{"formula": "Sc3TiIn4", "sg": "#123", "xc": "r2SCAN", "volume [Å³/atom]": 21.5}
{"formula": "Mn2Sn(PO4)3", "sg": "#167", "xc": "r2SCAN+U", "states at the Fermi level [per eV per atom]": 0.16}
{"formula": "LaCoPdAs2", "sg": "#129", "xc": "HSE06", "theoretical band gap [eV]": 0.00}
{"formula": "C4H10NO5P", "sg": "#2", "xc": "r2SCAN+rVV10", "nearest neighbours (H–N) [Å]": 1.03, "nearest neighbours (C–H) [Å]": 1.08, "nearest neighbours (C–O) [Å]": 1.21, "nearest neighbours (P–O) [Å]": 1.47}
{"formula": "FeZnSb6", "sg": "#12", "xc": "r2SCAN+rVV10", "sizes of spin moments (with spin-orbit coupling, Fe) [μB]": 1.26}
{"formula": "Cs2SnAs2Te6", "sg": "#147", "xc": "r2SCAN+rVV10", "mean Bader charge (Cs) [e]": 0.77, "mean Bader charge (Sn) [e]": 0.92, "mean Bader charge (As) [e]": 0.04, "mean Bader charge (Te) [e]": -0.42}
{"formula": "Y6RuCu5", "sg": "Cmmm", "xc": "r2SCAN", "states at the Fermi level per eV per atom of its element (Y 4d)": 0.81, "states at the Fermi level per eV per atom of its element (Ru 4d)": 0.47, "states at the Fermi level per eV per atom of its element (Cu 3d)": 0.12}
{"formula": "HgCd(CO3)2", "sg": "#15", "xc": "r2SCAN", "electrons per atom (filled shells, Hg 5d)": 9.9, "band centre from the valence band top (filled shells, Hg 5d) [eV]": -4.86, "electrons per atom (filled shells, Cd 4d)": 10, "band centre from the valence band top (filled shells, Cd 4d) [eV]": -6.63, "electrons per atom (filled shells, C 2p)": 1.4, "band centre from the valence band top (filled shells, C 2p) [eV]": -6.40}
{"formula": "Mg3ZrCd4", "sg": "#123", "xc": "r2SCAN", "formation energy [eV/atom]": -0.12}
{"formula": "SrLaTa2O3N3", "sg": "#1", "xc": "HSE06", "theoretical least direct gap [eV]": 2.06, "theoretical band gap with spin-orbit coupling [eV]": 2.02, "theoretical least direct gap with spin-orbit coupling [eV]": 2.02}
{"formula": "ScPtP", "sg": "#62", "xc": "r2SCAN", "shear modulus [GPa]": 68.6, "Young's modulus [GPa]": 179, "Poisson ratio": 0.31, "density [g/cm³]": 9.50, "hydrostatic bulk modulus [GPa]": 146, "universal anisotropy index": 0.88}
{"formula": "Sr2Cu2TeO6Br2", "sg": "#14", "xc": "r2SCAN+U", "magnetic moment [μB/atom]": 0.00}
{"formula": "Ag2Au5Ge2", "sg": "P-1", "xc": "r2SCAN", "permittivity at 633 nm (ε1)": -15, "permittivity at 633 nm (ε2)": 23}
{"formula": "YMg4S5", "sg": "#139", "xc": "r2SCAN", "bulk modulus [GPa]": 79}
{"formula": "IrCu2Zn2", "sg": "#15", "xc": "r2SCAN", "volume [Å³/atom]": 12.8}
{"formula": "V3MoRu2", "sg": "#65", "xc": "r2SCAN", "remark": "metallic, and in good metals electrons carry most of the heat", "bulk over shear modulus": 2.21, "longitudinal sound speed [km/s]": 6.77, "transverse sound speed [km/s]": 3.60, "mean sound speed [km/s]": 4.02, "Debye temperature [K]": 501, "minimum lattice thermal conductivity [W/(m K)]": 1.4}
{"formula": "RaSrGdBiO6", "sg": "#15", "xc": "r2SCAN", "theoretical band gap [eV]": 2.41}
{"formula": "TiPtZn2", "sg": "#11", "xc": "r2SCAN", "electrons per atom (filled shells, Ti 3d)": 3.1, "band centre from the Fermi level (filled shells, Ti 3d) [eV]": -2.03, "electrons per atom (filled shells, Pt 5d)": 9.1, "band centre from the Fermi level (filled shells, Pt 5d) [eV]": -3.96, "electrons per atom (filled shells, Zn 3d)": 10, "band centre from the Fermi level (filled shells, Zn 3d) [eV]": -7.53}
{"formula": "NiPdAu2", "sg": "P4/mmm", "xc": "r2SCAN", "sizes of spin moments (with spin-orbit coupling, Ni) [μB]": 0.77}
{"formula": "Ti2Rh4Zn3", "sg": "P-3m1", "xc": "r2SCAN", "states at the Fermi level [per eV per atom]": 0.41}
{"formula": "Ni2ZnSi", "sg": "#123", "xc": "r2SCAN", "mean Bader basin volume (Ni) [Å³]": 11.7, "mean Bader basin volume (Zn) [Å³]": 11.8, "mean Bader basin volume (Si) [Å³]": 9.8}
{"formula": "SrTaNbIr2", "sg": "#119", "xc": "r2SCAN", "states at the Fermi level per eV per atom of its element (Sr 4d)": 0.49, "states at the Fermi level per eV per atom of its element (Ta 5d)": 0.64, "states at the Fermi level per eV per atom of its element (Nb 4d)": 0.71, "states at the Fermi level per eV per atom of its element (Ir 5d)": 0.20}
{"formula": "Li2Sr2ZrS5", "sg": "C2/m", "xc": "r2SCAN", "electrons per atom (filled shells, Zr 4d)": 2.5, "electrons per atom (filled shells, S 3p)": 5.2, "band centre from the valence band top (filled shells, S 3p) [eV]": -1.87}
{"formula": "PrAgSb2", "sg": "#129", "xc": "r2SCAN+rVV10", "plasma frequency [eV]": 4.56, "rms Fermi velocity [×10⁵ m/s]": 9.07, "resistivity times mean free path [×10⁻¹⁶ Ω m²]": 24.5, "lowest plasma frequency [eV]": 1.59, "highest plasma frequency [eV]": 5.46, "resistivity times mean free path along best axis [×10⁻¹⁶ Ω m²]": 17.5}